Hf$_{2}$TiGeO$_{8}$ [C222, #21] (on the lattice of Hf2SnGeO8) was studied in DFT-PBEsol, where its ε$_{∞}$ (isotropic average) equals 4.859 and its long-wavelength refractive index n$_{∞}$ averaged over polarisation directions equals 2.204.
In6PBi4Sb [P3m1] was studied in MS1, where its mean atomic volume equals 35.5 A^3/atom.
La$_{4}$Cu$_{2}$O [I4/mmm, #139] was studied in DFT-PBEsol, where its lowest zone-center optical phonon frequency (negative if imaginary) equals 46.44 1/cm.
Within r2SCAN+SOC, TiPtCu [P4/nmm, #129] is found to have a mean atomic volume of 14.5 A^3/atom.